| crystal | space group | method | remark | ΔE_mix vs. Cmcm LaSn and Cmcm LaGe [meV per atom] |
|---|---|---|---|---|
| La2SnGe | Pm | BEEF-vdW | doubtful: it includes the strain energy of another functional's geometry | 20.28 |